DFT results

| crystal | system | method | remark | result |
|---|---|---|---|---|
| surface step Mo(CH3)F4* + H* → MoF4* + CH4* on the (110) face of molybdenum | - | harmonic transition-state theory on optB88-vdW//rev-vdW-DF2 | the same calculation in rev-vdW-DF2 missed its lab check on barriers; only an estimate, as no saddle converged | log10(k_f/s⁻¹) at 200 °C, per site at unit coverages 1.0; log10(k_f/s⁻¹) at 300 °C, per site at unit coverages 3.2; log10(k_f/s⁻¹) at 400 °C, per site at unit coverages 4.8; log10 of the reverse reaction rate per site in s⁻¹ at unit coverages and 300 °C -0.8 |
| removal of the CH3C(CH)C(CH2)CH3 ligand from adsorbed Ru(CH3C(CH)C(CH2)CH3) on Ru(10-15) to form Ru* + CH3C(CH)C(CH2)CH3* | - | harmonic transition-state theory on r2SCAN+rVV10//rev-vdW-DF2 | the same calculation in rev-vdW-DF2 missed its lab check on barriers; no saddle was found on the path | log10 k_fwd (s⁻¹) at 200 °C 5.3; log10 k_fwd (s⁻¹) at 300 °C 6.9; log10 k_fwd (s⁻¹) at 400 °C 8.0; log10 of the reverse reaction rate per site in s⁻¹ at unit coverages and 300 °C 6.6 |
| the reaction CF3C(O)2CC(CF3)O* → CF3C(O)CC(CF3)O* + O* on Rh(211) | - | harmonic transition-state theory on RPBE//rev-vdW-DF2 | - | log10 k_fwd (s⁻¹) at 200 °C 10.5; log10 k_fwd (s⁻¹) at 300 °C 11.0; log10 k_fwd (s⁻¹) at 400 °C 11.3; log10 of the reverse reaction rate per site in s⁻¹ at unit coverages and 300 °C 4.1 |
| Me-amd ligand loss from AlH(Me-amd)* to give AlH* and Me-amd* on the (111) surface of iridium | Me-amd: N,N'-dimethylacetamidinate | harmonic transition-state theory on optB88-vdW//rev-vdW-DF2 | the same calculation in rev-vdW-DF2 missed its lab check on barriers; a bond is so stretched that an adsorbate may be little more than its pieces | log10 k_fwd (s⁻¹) at 200 °C 2.6; log10 k_fwd (s⁻¹) at 300 °C 3.9; log10 k_fwd (s⁻¹) at 400 °C 4.8 |